First-principles data

An ordered monolayer of the thiol C18H38S (R-SH → RS* + ½ H2, R = octadecyl) on bare Pt(111) surface was studied in r2SCAN+rVV10 on rev-vdW-DF2 geometries (remark: not checked against measurements; a small difference, which magnifies errors), where its reaction energy ΔE_r per molecule inserted into the monolayer (from 3.75 to 4.28 molecules/nm², negative if downhill) equals -2.7 eV and its reaction energy ΔE_r per molecule inserted into the monolayer (from 4.28 to 5.00 molecules/nm², negative if downhill) equals -1.7 eV.

An ordered monolayer of the phosphonic acid C4H11O3P (R-PO(OH)2 → RPO3H* + H*, R = butyl, H* on a surface anion) on bare monoclinic ZrO2(-111) was studied in rev-vdW-DF2 (remark: not checked against measurements; a small difference, which magnifies errors; at one density or more, a proton has passed between the heads, so the equation gives their average form; at one density or more, protons moved, so the layer isn't quite the equation's product), where its reaction energy ΔE_r per molecule inserted into the monolayer (from 2.25 to 4.51 molecules/nm², negative if downhill) equals -1.9 eV.

An inhibitor layer of butylphosphonic acid (bound by BuPO3H2 + OH* → PC4H10O3* + H2O) on a-TiO2 (4.1 OH/nm²) (A = 1.46 nm² per cell) was studied in rev-vdW-DF2//r2SCAN+rVV10 (remark: r2SCAN+rVV10 missed its lab check on layers' densities and losses; one patch of a glass that a learned potential made), where its ΔE per molecule added, θ = 0 → 0.7 nm⁻² equals -1.34 eV, its ΔE per molecule added, θ = 0.7 → 1.4 nm⁻² equals -1.15 eV, its ΔE per molecule added, θ = 1.4 → 2 nm⁻² equals -0.98 eV, its ΔE per molecule added, θ = 2 → 2.7 nm⁻² equals -1.40 eV, its ΔE per molecule added, θ = 2.7 → 3.4 nm⁻² equals -0.88 eV and its ΔE per molecule added, θ = 3.4 → 4.1 nm⁻² equals 0.14 eV.

Within HSE06-D3(BJ)//r2SCAN+rVV10, an inhibitor layer of butylamine (bound by BuNH2 + OH* → C4H10N* + H2O) on amorphous Al2O3 with 7.2 OH per nm² (1.11 nm² cell) (remark: r2SCAN+rVV10 missed its lab check on layers' densities and losses; one patch of a glass that a learned potential made; some protons have moved; the full layer is unfavourable at 200 °C and 100 Pa; the slab has a lower form) is found to have a ΔE per molecule added, θ = 2.7 → 3.6 nm⁻² of 0.20 eV and a ΔE per molecule added, θ = 3.6 → 4.5 nm⁻² of 0.53 eV.

Within RPBE//r2SCAN+rVV10, an inhibitor layer of tris(dimethylamino)(methyl)silane (bound by SiMe(NMe2)3 → SiC7H20N3* + ½ H2) on clean Cu(111) surface (A = 1.48 nm² per cell) (remark: r2SCAN+rVV10 missed its lab check on layers' densities and losses; this layer may not form) is found to have a ΔE per molecule added, θ = 0 → 0.7 nm⁻² of 2.32 eV and a ΔE per molecule added, θ = 0.7 → 1.3 nm⁻² of 0.84 eV.

Within RPBE//r2SCAN+rVV10, an inhibitor layer of pyrrole (bound by pyrrole → C4H4N* + ½ H2) on bare Mo(110) (1.54 nm² cell) (remark: r2SCAN+rVV10 missed its lab check on layers' densities and losses; the full layer is unfavourable at 200 °C and 100 Pa) is found to have a ΔE per molecule added, θ = 3.9 → 4.6 nm⁻² of 1.48 eV and a ΔE per molecule added, θ = 4.6 → 5.2 nm⁻² of 1.24 eV.

An inhibitor layer of (dimethylamino)dimethyl(octyl)silane (bound by SiMe2(nOct)(NMe2) → SiC11H26N* + CH3*) on bare W(110) (1.48 nm² cell) was studied in optB88-vdW//r2SCAN+rVV10 (remark: r2SCAN+rVV10 missed its lab check on layers' densities and losses; this form may be reached only by further steps), where its ΔE per molecule added, θ = 0 → 0.7 nm⁻² equals -3.07 eV, its ΔE per molecule added, θ = 0.7 → 1.3 nm⁻² equals -2.58 eV and its ΔE per molecule added, θ = 1.3 → 2 nm⁻² equals -1.15 eV.

An inhibitor layer of pyrrole (bound by pyrrole + OH* → C4H4N* + H2O) on a-SiO2 (4.1 OH/nm²) (A = 1.45 nm² per cell) was studied in optB88-vdW//r2SCAN+rVV10 (remark: r2SCAN+rVV10 missed its lab check on layers' densities and losses; one patch of a glass that a learned potential made; the full layer is unfavourable at 200 °C and 100 Pa; the slab has a lower form; this layer may not form), where its ΔE per molecule added, θ = 2.1 → 2.8 nm⁻² equals 0.61 eV and its ΔE per molecule added, θ = 2.8 → 3.4 nm⁻² equals 1.03 eV.